DFT results

| Formula | Space group | System | Theory | Remark | Result |
|---|---|---|---|---|---|
| Zn3Mo2O9 | P21/m | Bi substituting for Zn (site 2 of 3), 1 in 6 | DFT (LDA) | doubtful: it includes the strain energy of another functional's geometry | substitution energy 3.06 eV |
| ordered WSe0.5Te1.5 | P-3m1 | neutral tellurium interstitial, 48-atom supercell, referenced to the pure elements | SevenNet-l3i5 (machine-learned potential) | doubtful: it includes the strain energy of another functional's geometry | formation energy 2.08 eV |
| Ni2P2Sc | P-3m1 | niobium replacing scandium, 1-in-6 replacement | DFT-r2SCAN | - | lattice constant a 3.686 Å; lattice constant c 6.013 Å; mean distance from the doped site to its 6 nearest neighbours 2.613 Å; change in volume per atom -1.232 % |
| HfS4Se2Zr2 | P3m1 | lutetium replacing hafnium, 1-in-4 replacement | MS0 | doubtful | net spin moment of the cell 0.334 μB; largest spin moment on one atom 0.025 μB |
| Ag4Pd3 | Immm | - | DFT-r2SCAN | - | formation energy -0.08 eV/atom |
| FePt4Zn | P4/mmm | (110) surface, 7.7 Å thick layer | DFT-HSE06 | doubtful: the cells may be in different spin or electronic states, so their differences needn't come from the stated change | largest spin moment on one atom 3.743 μB |
| ordered PdTeSe0.5S0.5 | P21 | (100) surface, 18.3 Å thick layer | BEEF-vdW | - | density of states within about 0.2 eV of the Fermi level 0.335 states/eV per atom |
| BaKSb | F-43m | (110) surface, 17.3 Å thick layer | DFT (LDA) | - | electron affinity 2.52 eV |
| Mo4Ta3 | - | thin (001)-oriented layer, thickness ≈ 11 Å, indexed as {100} in the underlying cubic cell, Nb substituted for the outermost Mo | DFT (LDA) | - | work function 4.21 eV |
| Mn3Ni2 | P4/mmm | (101) surface, 10.8 Å thick layer | r2SCAN+rVV10 | - | magnetic moment 2.76 μB/atom |
| ordered Hf0.5Ti1.5MoC2N | C2 | - | TM | - | formation energy -0.94 eV/atom |
| Ge2SbTe4 | P-1 | chlorine replacing tellurium (5-fold site), 1-in-20 replacement | DFT-r2SCAN | - | density of states within about 0.4 eV of the Fermi level 0.315 states/eV per atom |
| AsTe2 | P21 | neutral As vacancy (site 1 of 2), 36-atom cell, As-rich | DFT (LDA) | doubtful: it includes the strain energy of another functional's geometry | formation energy 1.07 eV |
| La5InAl4 | P4/mmm | Tl substituting for Al (site 2 of 2), 1 in 16 | DFT-r2SCAN | - | density of states within about 0.4 eV of the Fermi level 0.485 states/eV per atom |
| Pd5Ti3 | P4/mmm | - | vdW-DF-cx | - | density of states within about 0.4 eV of the Fermi level 0.798 states/eV per atom |
| Ag2Cl3Na | I4/mmm | (110) surface, 11.0 Å thick layer | DFT-PBEsol | - | surface energy 0.17 J/m2 |